{"compound": "a-In-Ga-O (cation ratio In:Ga = 1:2)", "system": "Ga atom (with a share of the trapped electrons; neighbours O at 1.92, 1.94, 2.04 and 2.21 Å; nearest metal Ga at 2.64 Å; 1.66 Å from the defect) at an O vacancy (charge 0; the missing O was bonded to 1 In and 3 Ga; nearest metals Ga at 1.6 Å, Ga at 1.7 Å, Ga at 2.3 Å, In at 2.7 Å and Ga at 3.2 Å)", "method": "LAK ΔSCF on r2SCAN geometries", "remark": "not checked against measurements; a learned potential made the glass", "Ga 2p core-level binding energy shift relative to the Ga average in the defect-free film [eV]": -0.34}